Calculated properties

Compound  Space group  Method  Remark  Result
Ag₂LiRhH₆  P3̄m1, no. 164  LDA  -  hole mass (harmonic mean over directions) 0.454 m_e; shear modulus (Hill average) 6.94 GPa; Young's modulus (Hill average) 19.80 GPa; elastic constant C11 87.88 GPa; elastic constant C12 82.47 GPa; elastic constant C13 11.57 GPa
Ag₂HgSiTe₄  I4̄2m, no. 121  r2SCAN  doubtful: the gap is so narrow that the bands may be inverted  hole mass (harmonic mean over directions) 0.094 m_e
Mg₃ZrTi₂N₆  C2/m, no. 12  r²SCAN-L  -  hole mass (harmonic mean over directions) 0.463 m_e; energy of mixing from MgTiN2 and MgZrN2 in the R-3m structure 22.26 meV/atom
MgZnSe₂  R3̄m, no. 166  LDA  doubtful  hole mass (harmonic mean over directions) 0.532 m_e